crystal; method; remark; migration barrier of the Al vacancy (along [001]) [eV]; migration barrier of the Al vacancy (along [1-20]) [eV]; migration barrier of the Al self-interstitial (along [001]) [eV]
Al self-diffusion along the Σ5 (210)[001] symmetric tilt grain boundary in fcc Al; RPBE; the same calculation in r2SCAN missed its lab check; 0.25; 0.25; 0.27